Simulation summary

a mean-field microkinetic model on r2SCAN+rVV10//rev-vdW-DF2 (worse than guessing on published processes) predicts that ruthenium thermal ALD on the Ru(10-15) surface by alternating Ru(CHD)(CO)3 and H2 pulses (doses: 10 Pa for 2 s then 100 Pa for 10 s, with 5 s purges, chd: 1,3-cyclohexadiene) (remark: this model missed its lab check; every site acts as a step edge in the model; the precursor already loosens a ligand as it lands; the model has no sink for the precursor's carbon, so any that stays limits growth; no growth of Ru; that may be false, as this functional puts deposition too far uphill) has a net growth per cycle (GPC) of Ru at 100 °C of 0.046 atoms/nm² and a net growth per cycle (GPC) of Ru at 200 °C of 0.066 atoms/nm².